[r2SCAN meta-GGA] Ta at the Σ11 (113)[1-10] symmetric tilt grain boundary in bcc Mo, one solute atom per 0.99 nm² (remark: this method missed its lab check): segregation energy from a substitutional site in bulk Mo (negative if bound) (most stable site) = -0.42 eV